Calculated properties

As1 Si1 Ta1 (P4/nmm, no. 129)
functional: Meep, on r2SCAN
contrast of the mask's dense lines: 91.3 %
mask's difference in best focus between two pitches: 7.8 nm

Hg2 In6 P7 S2 Zn1 (Imm2, no. 44)
functional: Meep, on r2SCAN+rVV10
contrast of the mask's dense lines: 93.2 %
mask's difference in best focus between two pitches: 8.2 nm

B4 Os1 Re1 (P-6m2, no. 187)
functional: Meep, on r2SCAN
contrast of the mask's dense lines: 96.3 %
mask's difference in best focus between two pitches: 5.4 nm

Ba1 Re4 Si4 (I4/m, no. 87)
functional: Meep, on r2SCAN
contrast of the mask's dense lines: 95.1 %
mask's difference in best focus between two pitches: 6.3 nm

PrOs2 (Fd-3m)
functional: Meep, on r2SCAN
contrast of the mask's dense lines: 92.6 %
mask's difference in best focus between two pitches: 8.9 nm

B2 Ta1 Ti1 (Pmc2_1, no. 26)
functional: Meep, on r2SCAN
contrast of the mask's dense lines: 96.5 %
mask's difference in best focus between two pitches: 5.7 nm

GaGe2Bi (I-42d)
functional: Meep, on r2SCAN+rVV10
contrast of the mask's dense lines: 92.1 %
mask's difference in best focus between two pitches: 15.1 nm

half-Heusler MnIrSn
functional: Meep, on r2SCAN
contrast of the mask's dense lines: 96.1 %
mask's difference in best focus between two pitches: 7.3 nm

Sb1 Ta2 W1 (P4_2/mmc, no. 131)
functional: Meep, on r2SCAN+rVV10
contrast of the mask's dense lines: 94.5 %
mask's difference in best focus between two pitches: 7.0 nm

B2 Ta1 W1 (Amm2, no. 38)
functional: Meep, on r2SCAN
contrast of the mask's dense lines: 95.3 %
mask's difference in best focus between two pitches: 5.1 nm

Al3 Ge2 Mn1 Os2 (P4/mmm, no. 123)
functional: Meep, on r2SCAN
contrast of the mask's dense lines: 93.6 %
mask's difference in best focus between two pitches: 6.3 nm

Ta2WMoN2 (P4mm)
functional: Meep, on r2SCAN
contrast of the mask's dense lines: 93.5 %
mask's difference in best focus between two pitches: 6.2 nm

α-dicobalt silicide
functional: Meep, on r2SCAN
contrast of the mask's dense lines: 98.5 %
mask's difference in best focus between two pitches: 6.0 nm

Hg3 S6 Ta1 W2 (P-62m, no. 189)
functional: Meep, on r2SCAN+rVV10
contrast of the mask's dense lines: 96.7 %
mask's difference in best focus between two pitches: 5.8 nm

Ag2 In8 Rh7 (I4/mmm, no. 139)
functional: Meep, on r2SCAN
contrast of the mask's dense lines: 98.1 %
mask's difference in best focus between two pitches: 6.0 nm

BaOs2Si2 (Fddd)
functional: Meep, on r2SCAN
contrast of the mask's dense lines: 97.0 %
mask's difference in best focus between two pitches: 5.1 nm

N3 Ta2 Ti1 W2 (I4/mmm, no. 139)
functional: Meep, on r2SCAN
contrast of the mask's dense lines: 95.3 %
mask's difference in best focus between two pitches: 5.0 nm

Cu1 Ir3 Y2 (P4_332, no. 212)
functional: Meep, on r2SCAN
contrast of the mask's dense lines: 94.5 %
mask's difference in best focus between two pitches: 7.7 nm

B4 Ba1 Ir4 (P4_2/n, no. 86)
functional: Meep, on r2SCAN
contrast of the mask's dense lines: 97.7 %
mask's difference in best focus between two pitches: 5.6 nm

Ba1 Be4 Ir4 (P4_2/n, no. 86)
functional: Meep, on r2SCAN
contrast of the mask's dense lines: 96.8 %
mask's difference in best focus between two pitches: 7.0 nm

B6 Mo1 Sc1 W1 (P3m1, no. 156)
functional: Meep, on r2SCAN
contrast of the mask's dense lines: 96.9 %
mask's difference in best focus between two pitches: 5.6 nm

Be2 Mn1 (P6_3/mmc, no. 194)
functional: Meep, on r2SCAN
contrast of the mask's dense lines: 96.4 %
mask's difference in best focus between two pitches: 6.3 nm

ordered Ta0.5Nb0.5O2 (Cmmm, no. 65)
functional: Meep, on r2SCAN
contrast of the mask's dense lines: 99.4 %
mask's difference in best focus between two pitches: 6.5 nm

ordered Hf0.5Ti0.5Pt2Zn (P4/mmm, no. 123)
functional: Meep, on r2SCAN
contrast of the mask's dense lines: 94.3 %
mask's difference in best focus between two pitches: 7.3 nm